Sr2FeAlO6 (space group P4/mmm) by r2SCAN+U, by a search for non-collinear orders → net magnetic moment (non-collinear calculation) 4.13 μB per formula unit
CaMoO3 (space group Pnma) by r2SCAN+U, by a search for non-collinear orders → net magnetic moment (non-collinear calculation) 0.00 μB per formula unit
CaFeSi2O6 (space group C2/c) by r2SCAN+U, by a search for non-collinear orders → net magnetic moment (non-collinear calculation) 0.00 μB per formula unit
D019 Mn3Ga by LDA, by a search for non-collinear orders → net magnetic moment (non-collinear calculation) 0.00 μB per formula unit
CaMo2O4 (space group Fd-3m) by r2SCAN+U, by a search for non-collinear orders → net magnetic moment (non-collinear calculation) 0.00 μB per formula unit
KLi2FeO3 (space group Cmcm) by r2SCAN+U, by a search for non-collinear orders → net magnetic moment (non-collinear calculation) 0.00 μB per formula unit
Ca2MnPt2 (space group Immm) by r2SCAN, by a search for non-collinear orders → net magnetic moment (non-collinear calculation) 0.00 μB per formula unit
B-site ordered inverse spinel nickel ferrite (space group P4122) by r2SCAN+U, by a search for non-collinear orders → net magnetic moment (non-collinear calculation) 2.00 μB per formula unit
manganese(II,III) oxide (space group I41/amd) by r2SCAN+U, by a search for non-collinear orders → net magnetic moment (non-collinear calculation) 0.00 μB per formula unit